Calculated properties

reduced-density amorphous InGaZnO4 (ρ = 5.24 g cm⁻³), O atom (bonded to 2 In and 1 Zn at 2.03 to 2.17 Å), defect-free, quenched sample 2 | r²SCAN with semicore states (remark: such values missed their lab check; a learned potential made the glass) | ¹⁷O quadrupole coupling constant (C_Q): 4.14 MHz